DFT results

compound; system; method; remark; Co 2p3/2 core-level binding energy (CLBE, Fermi-level reference, aligned to one measured peak) [eV]
clean Co(0001); "surface Co atom (bonded to 9 Co, and to O of the adsorbate; 0.1 Å above the adsorbate-free surface's top heavy atom; one of 3 alike) beside intact adsorbed OH, coverage 1.19 per nm²"; r²SCAN ΔSCF on r²SCAN+rVV10 geometries; "its calibration, in a metal, may not carry over; about the mean of a spin-split line"; 778.32
bare Rh(111); Co atom (bonded to 3 C and Co, and to Rh of the surface) of intact adsorbed dicobalt hexacarbonyl tert-butylacetylene, coverage 1.01 per nm²; PBEsol ΔSCF on r²SCAN+rVV10 geometries; "its lab check passed, but had no case like this; partly dissociated, with a bond stretched by over 18%; its calibration, in a metal, may not carry over; at best metastable, as a reacted form is lower; less sure for a transition metal in a compound"; 778.75